Within r2SCAN+rVV10, K2S5 (space group P212121) is found to have a crystallographic density D_x of 2.23 g/cm^3, a decomposition energy (negative if stable) of -11 meV/atom and a crystal binding energy relative to isolated atoms of 3.18 eV/atom. In the lab, K2S5 (P212121) shows a density of 2.128 g/cm³. Zr5Bi (space group R32) was studied in r2SCAN, where its shear modulus G equals 44 GPa and its Young modulus equals 114 GPa. beta-As₂Mg₃ (space group P3̄m1) was studied in Slack's formula on r2SCAN's elastic constants, where its κ_L (Slack, 300 K) equals 4.56 W/mK. Ca2Ir3Al9 (space group Cmcm) was studied in phonons alone in r2SCAN, at 300 K, where its r2SCAN electron mean free path at 300 K equals 7.7 nm.